formula	symmetry	system	functional	remark	highest Γ-point phonon frequency [cm^-1]
Ta2B	R3m	-	DFT (PBEsol)	without LO-TO splitting	903
PdAg$_{2}$S$_{2}$	Cmc2$_{1}$	-	DFT (PBEsol)	without LO-TO splitting	311
InLiGeF$_{6}$	P312	-	DFT (r2SCAN)	without LO-TO splitting	601
PtSrP$_{2}$	P2/m	-	DFT (PBEsol)	without LO-TO splitting	393
Ag$_{8}$Zr$_{3}$Hf	Immm	lattice parameters set to HfZr$_{3}$Pd$_{8}$ values	DFT (r2SCAN)	without LO-TO splitting	236
Rh$_{6}$AlHf$_{2}$Sc$_{3}$	Immm	(010) plane strained biaxially by -3.6%	DFT (PBEsol)	without LO-TO splitting	294
BiNi$_{2}$LaC	Cmcm	-	MACE-MPA-0 (machine-learned potential)	without LO-TO splitting	803
HgCd$_{4}$Te$_{5}$	I$\bar{4}$	-	PET-OMAD-S (machine-learned potential)	without LO-TO splitting	154
CoHf$_{2}$	P$\bar{3}$m1	lattice parameters set to Hf$_{2}$Ru values	DFT (PBEsol)	without LO-TO splitting	156
CsRbAlInO4	P2/m	-	DFT (r2SCAN)	without LO-TO splitting	540
Ga$_{2}$Cu$_{2}$SeTe$_{3}$	C2	-	hybrid DFT (HSE06)	without LO-TO splitting	227
Cu$_{2}$Nb	I4/mmm	-	PET-OMat-S (machine-learned potential)	without LO-TO splitting	211
PbCs$_{2}$Br$_{4}$	C2/m	-	DFT (PBEsol)	without LO-TO splitting	125
AlRhNi$_{2}$	P4/mmm	lattice parameters set to Pt$_{2}$RhAl values	HISS	without LO-TO splitting	227
BaPtInSn2	Imm2	-1.6% biaxial strain in the (001) plane	PET-OMAD-S (machine-learned potential)	without LO-TO splitting	176
MgCaCs$_{2}$As$_{2}$	P$\bar{4}$m2	-	BLYP	without LO-TO splitting	224
V$_{2}$HfBaO$_{8}$	P$\bar{3}$m1	(10$\bar{1}$0) in-plane biaxial strain of +2%, no out-of-plane cell relaxation	DFT (r2SCAN)	without LO-TO splitting	971
CGe$_{5}$Si$_{2}$	Pmm2	-	DFT (r2SCAN)	without LO-TO splitting	587
L12 Pd$_{3}$V	-	+1.5% uniaxial deformation along [111]	hybrid DFT (HSE06)	not the ground state; doubtful; without LO-TO splitting	203
CoMn	Pmma	(001) plane strained biaxially by +1%	DFT (r2SCAN)	without LO-TO splitting	304
Mn$_{2}$SrSb$_{2}$	P$\bar{3}$m1	(0001) plane strained biaxially by -2%	DFT (r2SCAN)	not the ground state; doubtful: it relaxed to a cell whose proportions differ from the given one's by over 8%; without LO-TO splitting	184
Sn$_{2}$SiSe$_{6}$	R$\bar{3}$	-	r²SCAN+D3(BJ)	without LO-TO splitting	352
Cu8Ag	I4/mmm	-	PET-OMat-S (machine-learned potential)	without LO-TO splitting	220
Pt$_{2}$Ti$_{2}$GeSi	R3m	(0001) plane strained biaxially by -2%	DFT (r2SCAN)	without LO-TO splitting	336
MgZn2O3	Cmc21	-	DFT (r2SCAN)	without LO-TO splitting	550
AlCa$_{3}$O	Pm$\bar{3}$m	+1% uniaxial deformation along [110]	DFT (r2SCAN)	doubtful: the k-mesh, or the interpolation on it, may be too coarse; without LO-TO splitting	296
B2 cobalt aluminide	-	-	HSE03	without LO-TO splitting	340
BaPdTe	P-6m2	-	rev-vdW-DF2	without LO-TO splitting	143
mercury(II) cyanamide	R$\bar{3}$m	-	DFT (LDA)	without LO-TO splitting	1999
Ti5Ta	P-62m	-	PET-OMAD-S (machine-learned potential)	without LO-TO splitting	286
Al5P3O3	Pmm2	-	SevenNet-0 (machine-learned potential)	without LO-TO splitting	913
monoclinic Cu$_{2}$SiS$_{3}$	-	-	DFT (PBEsol)	without LO-TO splitting	541